Simulation summary

Ba2GaSnS5 (Cmc21) | r²SCAN+rVV10 | orbital-resolved DOS at E_F for Ba 5d (eV⁻¹ per Ba atom): 0.13 | orbital-resolved DOS at E_F for Ga 4s (eV⁻¹ per Ga atom): 0.026 | orbital-resolved DOS at E_F for Ga 4p (eV⁻¹ per Ga atom): 0.032 | orbital-resolved DOS at E_F for Sn 5s (eV⁻¹ per Sn atom): 0.94 | orbital-resolved DOS at E_F for Sn 5p (eV⁻¹ per Sn atom): 0.10 | orbital-resolved DOS at E_F for S 3p (eV⁻¹ per S atom): 0.27
GaMnRh₂ (P4/mmm) | DFT-r2SCAN | orbital-resolved DOS at E_F for Rh 4d (eV⁻¹ per Rh atom): 0.48 | orbital-resolved DOS at E_F for Mn 3d (eV⁻¹ per Mn atom): 0.31 | orbital-resolved DOS at E_F for Ga 4s (eV⁻¹ per Ga atom): 0.036 | orbital-resolved DOS at E_F for Ga 4p (eV⁻¹ per Ga atom): 0.10
RhFe₄ (R3̄m) | DFT-r2SCAN | orbital-resolved DOS at E_F for Fe 3d (eV⁻¹ per Fe atom): 0.33 | orbital-resolved DOS at E_F for Rh 4d (eV⁻¹ per Rh atom): 0.19
Al₂CoSc (Pnma) | DFT-r2SCAN | orbital-resolved DOS at E_F for Sc 3d (eV⁻¹ per Sc atom): 0.37 | orbital-resolved DOS at E_F for Co 3d (eV⁻¹ per Co atom): 0.48 | orbital-resolved DOS at E_F for Al 3p (eV⁻¹ per Al atom): 0.16
MgRh2Sn (Fm-3m) | DFT-r2SCAN | orbital-resolved DOS at E_F for Rh 4d (eV⁻¹ per Rh atom): 0.55 | orbital-resolved DOS at E_F for Sn 5s (eV⁻¹ per Sn atom): 0.018 | orbital-resolved DOS at E_F for Sn 5p (eV⁻¹ per Sn atom): 0.33
SrYAl4 (F-43m) | DFT-r2SCAN | orbital-resolved DOS at E_F for Sr 4d (eV⁻¹ per Sr atom): 0.46 | orbital-resolved DOS at E_F for Y 4d (eV⁻¹ per Y atom): 0.78 | orbital-resolved DOS at E_F for Al 3p (eV⁻¹ per Al atom): 0.30
Co₃La₂Si (R3̄m) | DFT-r2SCAN | orbital-resolved DOS at E_F for La 5d (eV⁻¹ per La atom): 0.38 | orbital-resolved DOS at E_F for La 4f (eV⁻¹ per La atom): 0.081 | orbital-resolved DOS at E_F for Co 3d (eV⁻¹ per Co atom): 0.56 | orbital-resolved DOS at E_F for Si 3p (eV⁻¹ per Si atom): 0.20
Ga₃NiBa (Cmcm) | DFT-r2SCAN | orbital-resolved DOS at E_F for Ba 5d (eV⁻¹ per Ba atom): 0.50 | orbital-resolved DOS at E_F for Ni 3d (eV⁻¹ per Ni atom): 0.52 | orbital-resolved DOS at E_F for Ga 4s (eV⁻¹ per Ga atom): 0.045 | orbital-resolved DOS at E_F for Ga 4p (eV⁻¹ per Ga atom): 0.41